formula  system  functional  remark  C_Q(¹⁷O) [MHz]
amorphous InGaZnO4 of low density (5.53 g/cm³)  O atom (bonded to 1 In and 2 Ga at 1.84 to 2.18 Å), defect-free, quenched sample 3  LAK on r2SCAN geometries  such values missed their lab check; a learned potential made the glass  5.25